Fm-3m CaO(100) on Pmn21 Cu2MgSiSe4(110) was studied in r²SCAN+rVV10 with HSE06 band edges, where its valence-band edge of CaO above that of Cu₂MgSiSe₄ equals -1.16 eV and its conduction-band edge of CaO above that of Cu₂MgSiSe₄ equals 2.04 eV.
a ScPdSb(100) (F4̄3m)/Ca₄Al₆O₁₃(100) (I4̄3m) junction was studied in r²SCAN+rVV10 with HSE06 band edges, where its valence-band edge of ScPdSb above that of Ca₄Al₆O₁₃ equals 4.10 eV and its conduction-band edge of ScPdSb above that of Ca₄Al₆O₁₃ equals -1.09 eV.
Within r²SCAN+rVV10 with HSE06 band edges, a CdZnTe₂(100) (P4̄m2) [zincblende (110)]/CuGaS₂(110) (I4̄2d) junction is found to have a valence-band edge of CdZnTe₂ above that of CuGaS₂ of 0.217 eV and a conduction-band edge of CdZnTe₂ above that of CuGaS₂ of -0.437 eV.
Within r²SCAN+rVV10 with HSE06 band edges, Fd-3m Ca2Ta2O7(100) on Fm-3m CaTe(100) is found to have a valence-band edge of Ca₂Ta₂O₇ above that of CaTe of -1.49 eV and a conduction-band edge of Ca₂Ta₂O₇ above that of CaTe of 0.199 eV.
Within r²SCAN+rVV10 with HSE06 band edges, a BaTe(100) (Fm3̄m)/Cu₂ZnSnS₄(001) (I4̄) junction, coincidence cell 2 is found to have a valence-band edge of BaTe above that of Cu₂ZnSnS₄ of 0.256 eV and a conduction-band edge of BaTe above that of Cu₂ZnSnS₄ of 0.970 eV.
Within r²SCAN+rVV10 with HSE06 band edges, C2/c Bi2Se3O10(100) on Fm-3m GeTe(111) is found to have a valence-band edge of Bi₂Se₃O₁₀ above that of GeTe of -4.34 eV and a conduction-band edge of Bi₂Se₃O₁₀ above that of GeTe of 0.0699 eV.
Pnma YScO3(100) on Fd-3m La2Zr2O7(110) was studied in r²SCAN+rVV10 with HSE06 band edges, where its valence-band edge of YScO₃ above that of La₂Zr₂O₇ equals -0.383 eV and its conduction-band edge of YScO₃ above that of La₂Zr₂O₇ equals 0.373 eV.
an AgGaS₂(101) (I4̄2d)/Ge₃N₄(101̄0) (P31c) junction was studied in r²SCAN+rVV10 with HSE06 band edges, where its valence-band edge of AgGaS₂ above that of Ge₃N₄ equals 0.317 eV and its conduction-band edge of AgGaS₂ above that of Ge₃N₄ equals -1.23 eV.
Within r²SCAN+rVV10 with HSE06 band edges, a ZnGa₂O₄(111) (Fd3̄m)/MoSe₂(0001) (P6₃/mmc) junction is found to have a valence-band edge of ZnGa₂O₄ above that of MoSe₂ of -0.277 eV and a conduction-band edge of ZnGa₂O₄ above that of MoSe₂ of 2.74 eV.
a BAs(110) (F4̄3m)/TbN(100) (Fm3̄m) junction was studied in r²SCAN+rVV10 with HSE06 band edges (remark: 4f levels left out), where its valence-band edge of BAs above that of TbN equals -0.644 eV and its conduction-band edge of BAs above that of TbN equals 0.381 eV.
Within r²SCAN+rVV10 with HSE06 band edges, a RbCl(100) (Fm3̄m)/ZnSb₂O₆(100) (P4₂/mnm) junction is found to have a valence-band edge of RbCl above that of ZnSb₂O₆ of -0.294 eV and a conduction-band edge of RbCl above that of ZnSb₂O₆ of 3.19 eV.
a LaRhO₃(100) (Pnma)/Cu₃VS₄(110) (P4̄3m) junction was studied in r²SCAN+rVV10 with HSE06 band edges, where its valence-band edge of LaRhO₃ above that of Cu₃VS₄ equals -0.331 eV and its conduction-band edge of LaRhO₃ above that of Cu₃VS₄ equals -0.187 eV.